Calculated properties

R-3m BaGeF6 (10-10) on top of R-3m BaSiF6 (10-10), fit 2 was studied in r2SCAN+rVV10 with HSE06 band edges, where its valence offset (film less substrate) equals -0.137 eV and its conduction offset (film less substrate) equals -1.90 eV. Within HSE06 + SOC, a CdSe/Zn0.75Cd0.25Se0.5Te0.5 heterostructure, (001) orientation, at the in-plane lattice constant of Zn0.125Cd0.875Se is found to have an electron barrier from the first layer into the second of 0.740 eV, a hole barrier from the first layer into the second of -0.483 eV, a calculated first layer's gap of 1.37 eV and a calculated second layer's gap of 1.63 eV. the R-3m CdCl2 (0001)/R-3m YOF (0001) interface, fit 3 was studied in r2SCAN+rVV10, where its work of separation equals 0.203 J/m², its shortest distance across equals 2.92 Å and its interface dipole equals 0.0796 eV. Within DFT-r2SCAN, cubic ordered Ga0.25Al0.75N in P-43m is found to have a density of 4.03 g/cm³, an energy above competing phases of 20 meV/atom and a cohesive energy of 5.46 eV/atom. the P-31m Ta2N (10-10)/F-43m BN (110) interface was studied in r2SCAN+rVV10 with HSE06 band edges (remark: this method failed a lab check: a barrier's change between two metals on one substrate), where its electron barrier equals 3.16 eV and its hole barrier equals 2.64 eV. Within r2SCAN with HSE06 band edges, a NbSi2 contact to InAs (110) (remark: this method failed a lab check: a barrier's change between two contacts on one III–V crystal; this method failed a lab check: a barrier's change between two nitrides or other such compounds on Si or Ge) is found to have an electron barrier of -0.425 eV and a hole barrier of 0.674 eV. the Fm-3m InTe (100)/Fm-3m KCl (100) interface was studied in r2SCAN+rVV10, where its shortest distance across equals 3.43 Å and its interface dipole equals 1.07 eV. amorphous Y0.9Zr0.1O0.94N0.4 on 4H-SiC was studied in DFT-r2SCAN (remark: a learned potential made the glass), where its insulator density equals 4.94 g/cm³ and its insulator's optical permittivity equals 4.58. Within r2SCAN+rVV10, the Fm-3m NaCl (100)/Fm-3m MgO (100) interface is found to have a work of separation of 0.275 J/m², a shortest distance across of 3.03 Å and an interface dipole of 0.272 eV. a PbTiO3/K0.5Na0.5SbO3 heterostructure, (001) orientation, at the in-plane lattice constant of Ba0.5Pb0.5TiO3 was studied in a dielectric-dependent hybrid + SOC (remark: this method failed a lab check: barrier for electrons), where its electron barrier from the first layer into the second equals -1.93 eV. the Pm-3m CoGa (110)/Fm-3m LiF (100) interface was studied in r2SCAN+rVV10, where its shortest distance across equals 2.93 Å and its interface dipole equals 0.692 eV. Within r2SCAN+rVV10, Pm-3m ScAl3(111) on P-3m1 La2O3(0001) is found to have a shortest distance across of 1.92 Å and an interface dipole of 2.20 eV. the Fm-3m Pt (100)/Cm B4C (010) interface was studied in r2SCAN+rVV10 with HSE06 band edges (remark: this method failed a lab check: a barrier's change between two metals on one substrate), where its electron barrier equals 2.64 eV and its hole barrier equals 1.14 eV. I41/a CaMoO4(001) on Ia-3 In2O3(100) was studied in r2SCAN+rVV10 with HSE06 band edges, where its valence offset (film less substrate) equals -0.761 eV and its conduction offset (film less substrate) equals 1.46 eV. hexagonal Y2HTe in P63mc was studied in r2SCAN+rVV10, where its mass that the first step takes up as Mg equals 4.0 %. Within r2SCAN+rVV10 with HSE06 band edges, the P63/mmc Ru (0001)/P3221 SiO2 (01-11) interface, fit 3 (remark: this method failed a lab check: a barrier's change between two metals on one substrate) is found to have an electron barrier of 3.45 eV and a hole barrier of 4.42 eV. Within r2SCAN+rVV10, Os (0001) on top of Ga2O3 (010) (β-gallia structure) is found to have a spacing of 1.82 Å. Within DFT-r2SCAN, rhombohedral W6RuC7 in R3m is found to have a mass that the first step takes up as Ni of 109.4 %. P-3m1 MgBr2(0001) on P21/m PbTi3O7(001) was studied in r2SCAN+rVV10 with HSE06 band edges, where its valence offset (film less substrate) equals -1.29 eV and its conduction offset (film less substrate) equals 0.884 eV. Hf3ZnN in Pm-3m was studied in DFT-r2SCAN (remark: the crystal is unstable), where its energy given off on taking up solid Mg equals 0.01 eV per Mg atom. the P63/mmc Co (0001)/R-3 MgTiO3 (0001) interface was studied in r2SCAN+rVV10 with HSE06 band edges (remark: this method failed a lab check: a barrier's change between two metals on one substrate), where its electron barrier equals 1.95 eV and its hole barrier equals 3.31 eV. tetragonal Sr(BF4)2 in P-4n2 was studied in DFT-HSE06, where its calculated least direct gap equals 10.43 eV. Rh (001) on top of YF3 (001) (β-YF3 structure) was studied in r2SCAN+rVV10, where its spacing equals 2.09 Å. the P6/mmm NdGa2 (10-11)/F-43m NbFeSb (110) interface was studied in r2SCAN+rVV10 (remark: this method failed a lab check: work of separation), where its work of separation equals 2.76 J/m². R-3m Sr3V2O8 (0001) on top of I-42d SiO2 (101) was studied in r2SCAN+rVV10 with HSE06 band edges, where its valence offset (film less substrate) equals 1.88 eV and its conduction offset (film less substrate) equals -0.712 eV. Within DFT-r2SCAN, hexagonal Pt3In2Sn in P6/mmm is found to have a magnetic moment of 0.0 μB/atom. the Fm-3m Ag (100)/P21/c HfO2 (11-1) interface was studied in r2SCAN+rVV10 with HSE06 band edges (remark: this method failed a lab check: a barrier's change between two metals on one substrate), where its electron barrier equals 1.63 eV and its hole barrier equals 4.03 eV. the Im-3m W (110)/C2/c SrAl4O7 (001) interface was studied in r2SCAN+rVV10 with HSE06 band edges (remark: this method failed a lab check: a barrier's change between two metals on one substrate), where its electron barrier equals 1.45 eV and its hole barrier equals 4.14 eV. Within DFT-r2SCAN, amorphous ZrO2 covered by MgPt (remark: a learned potential made the glass) is found to have a work function of the parted electrode of 3.54 eV and a unrelaxed work of separation of 2.13 J/m². hexagonal Zr3SiB5 in P-62m (partner: Mg(0001)) was studied in DFT-r2SCAN, where its work of adhesion to Mg(0001) by r2SCAN equals 2.52 J/m². Within r2SCAN+rVV10, the F-43m AlAs (110)/Cmc21 Bi2GeO5 (100) interface is found to have a work of separation of 1.77 J/m², a shortest distance across of 1.77 Å and an interface dipole of 0.104 eV. trigonal HgTe in P3221 was studied in r2SCAN+rVV10, where its shear modulus equals 14 GPa and its Young's modulus equals 36 GPa. Experimentally, HgTe (F-43m) has a shear modulus of 14.6 GPa (290 K, Hill average from single-crystal stiffnesses) and a Young's modulus of 39.4 GPa (290 K, Hill average from single-crystal stiffnesses).